First-principles data

- TiNbCo4Al2 in P-4m2, Zr substituting for Nb, 1 in 4: SG4 ΔE$_{sub}$ -0.35 eV
- LaLu$_{2}$O$_{6}$Y in Pmn2$_{1}$, no. 31: PBEsol volume 13.9 Å3/atom
- tantalum(IV) selenide (TaSe$_{2}$) in Cmce, no. 64: PET-OMat-S (machine-learned potential) (remark: doubtful: it includes the strain energy of another functional's geometry) formation energy -0.80 eV atom⁻¹
- NbVC in P3m1, Ge substituting for C (next to 6 V), 1 in 12: HSE06 DOS within ~0.4 eV of E$_{F}$ 0.373 states/eV per atom